DFT results

r2SCAN + T-matrix and Boltzmann transport predicts that a cadmium-on-carbon substitution in 3C-SiC (defect density 1e20 cm-3, +1 charge state, 3 unpaired spins, electron-phonon scattering not included) (remark: this method missed its lab check on dopants that give free carriers; the defect's scattering is probably a little low; leaves out scattering by the defect's spin or reorientation; may not be converged in the phonon mesh) has a κL at 200 K of 228 W/mK, a κL at 400 K of 154 W/mK and a κL at 600 K of 117 W/mK.